Simulation summary

With r2SCAN+rVV10, we obtain for the CoFe2Ni3 (0 1 0) surface in Cmmm (10.4 Å thick film) a DOS within ~0.2 eV of E_F of 0.735 states/eV per atom and a maximum atom-resolved spin moment of 3.212 μ_B.
Calculations on the Ag2AlBa (10-10) surface in P6_3/mmc (11.9 Å thick film) with r2SCAN yield a vacuum work function of 2.8 eV.
With r2SCAN, we obtain for the AuPd3Zn4 (1 1 0) surface in P4/mmm (8.2 Å thick film) a surface formation energy of 1.3 J/m2.
With PBEsol, we obtain for the FeRu2V5 (1 0 0) surface in I4/mmm (6.2 Å thick film) a vacuum work function of 4.8 eV.
With PBEsol, we obtain for a neutral Al-site vacancy (V_Al) (8-fold site) in Al3CaFe2 in Cmcm (24-atom simulation cell) a DOS within ~0.4 eV of E_F of 0.741 states/eV per atom, a spin polarisation near the Fermi level of -26.91 %, a total magnetization of the cell of 10.9 μ_B and a maximum atom-resolved spin moment of 1.634 μ_B.
Calculations on the CMo2 (0 1 0) surface in Pnnm (5.2 Å thick film) with HSE06 yield a DOS within ~0.2 eV of E_F of 0.639 states/eV per atom.
With r2SCAN+D4, we obtain for AlGa4InSb6 in Pm a calculated max. energy gap near E_F of 0.361 eV and a calculated occupied-unoccupied gap of 0.361 eV.
Calculations on the (010) surface of Hf3Pd2NiGaAl2 in Amm2 (18.2 Å film) with mBEEF yield a vacuum work function of 4.1 eV.
Calculations on FeGaIr in P-62m with r2SCAN yield a lowest ω_opt(Γ) (< 0 if imaginary) of 73.81 1/cm.
With MACE-MPA-0 (machine-learned potential), we obtain for rocksalt CdTe a bulk modulus of 44 GPa. Experimentally, CdTe (Fm-3m) has a bulk modulus of 68.7 GPa (6-coordinate, high-pressure phase).
With HSE06, we obtain for Fe8Ga3Ni in P-1 (middle one of the dopant pairs) a DOS within ~0.4 eV of E_F of 0.326 states/eV per atom, a spin polarisation near the Fermi level of -30.54 %, a total magnetization of the cell of 46.2 μ_B and a maximum atom-resolved spin moment of 3.105 μ_B.
Calculations on Cl substituting for O (site 2 of 4) in Sc3AlO6 in Cmc21 (1 in 24) with HSE06 yield a calculated max. energy gap near E_F of 5.292 eV, a calculated occupied-unoccupied gap of 0.264 eV, a total magnetization of the cell of 1 μ_B and a maximum atom-resolved spin moment of 0.180 μ_B.
With r2SCAN, we obtain for a neutral Ag-site vacancy (V_Ag) in AgAl2Au2La in P-3m1 (24-atom simulation cell) a mean outward relaxation of the nearest neighbours around the defect of -0.039 angstrom and a largest displacement magnitude among host-lattice atoms of 0.101 angstrom.
With MEAM (force field), we obtain for the CoFe5Ni4 (1 0 1) surface in P4/m (8.9 Å thick film) a surface formation energy of 2.4 J/m2.
With mBEEF, we obtain for substitutional Bi on the Sn site (Bi_Sn) in Pd2RhSn3Y3 in P31m (1 out of 9) a DOS within ~0.4 eV of E_F of 0.462 states/eV per atom.
Calculations on a neutral Ga-on-Mg antisite (site 4 of 5) in Mg14GaSn in P4/mmm (32-atom cell) with r2SCAN yield a mean outward relaxation of the nearest neighbours around the defect of -0.046 angstrom and a largest displacement magnitude among host-lattice atoms of 0.074 angstrom.
With PET-OMat-S (machine-learned potential), we obtain for Ga2LaY in P4/mmm a G_Hill of 24.87 GPa, an E_VRH of 65.31 GPa, a C11 of 69.37 GPa, a C12 of 53.59 GPa, a C13 of 50.13 GPa and a C33 of 77.85 GPa.
Calculations on In2PdSc in C2/m with SOGGA yield a DOS within ~0.4 eV of E_F of 0.589 states/eV per atom.
Calculations on the AuLiP2 (0 1 0) surface in C2/m (11.3 Å thick film) with r2SCAN yield a vacuum work function of 4.9 eV.
Calculations on a neutral Ge-on-Rh antisite (Ge_Rh) (14-fold site) in Ge2Mg2Rh3 in R-3m (28-atom simulation cell) with r2SCAN-L yield a DOS within ~0.4 eV of E_F of 0.337 states/eV per atom.
Calculations on SrMg3C8 in Cm with HSE06 yield a calculated band gap of 3.6 eV.
Calculations on a neutral native La interstitial (La_i) in GeInLa4 in P2_1/m (24-atom supercell, elemental reference states) with PBEsol yield an energy of formation of 0.4 eV.
With PBEsol, we obtain for Rb6Te5Se in P31m a V/N of 44 Å3/atom.
Calculations on substitutional Mo on the W site (Mo_W) (next to 2 Se and 4 Te) in a sheet of SeTe3W2 (1 out of 12) with r2SCAN yield a lattice parameter a of 3.498 angstrom, a lattice parameter b of 6.052 angstrom, an out-of-plane distance between the outermost atoms of 3.671 angstrom, an average of the 6 shortest interatomic distances from the doping site of 2.670 angstrom and a relative change in area per atom of 0.044 %.
With rVV10, we obtain for a sheet of GeS5Se5Sn4 in Cm (2-layer stack) (remark: doubtful) an ionisation energy of 6.5 eV.
Calculations on MoRu5TaW in Cm with r2SCAN yield a DOS within ~0.4 eV of E_F of 0.831 states/eV per atom, a G_Hill of 114.7 GPa, an E_VRH of 304.4 GPa, a maximum phonon frequency at Γ (simulation cell) of 255.8 1/cm, an energy relative to the composition-weighted average of WMo2Ru5 and WTa2Ru5 in their Fmm2 forms of -0.030 meV atom⁻¹ and a Hill-averaged Poisson ratio of 0.328.
With r2SCAN, we obtain for the Co3Ni2Ru2 (11-20) surface in R3m (5.1 Å thick film) a mean nearest-neighbour distance of 2.397 angstrom, a slab thickness between the outermost nuclei of 3.771 angstrom and a shortest interatomic distance d_min of 2.352 angstrom.
Calculations on substitutional As on the Te site (As_Te) (next to 4 Cd) in Cd3PbSe2Te2 in Cm (1 out of 8) with r2SCAN+rVV10 yield an energy of substitution of 1.5 eV.
With r2SCAN+SOC, we obtain for the (11-20) surface of ScAuIn in P-6m2 (11.6 Å film) a DOS within ~0.2 eV of E_F of 0.811 states/eV per atom.
Calculations on the (11-20) surface of Mg4Pd2GaAl in P-6m2 (8.8 Å film) with HSE06 yield a vacuum work function of 4.2 eV.
With HSE06, we obtain for the α-Sn (3 1 1) surface (5.9 Å film with H-terminated surfaces) an ionisation energy of 5.4 eV.
Calculations on the CuIrPdTi (1 1 0) surface in F-43m (4.3 Å thick film) with r2SCAN+SOC yield a DOS within ~0.2 eV of E_F of 0.568 states/eV per atom.